First-principles data

Formula  Space group  Theory  Quadrupole coupling size (Ta) [MHz]  Highest NQR line (Ta) [MHz]
monoclinic CrTa2S6  C2/m  r²SCAN+rVV10  1067  220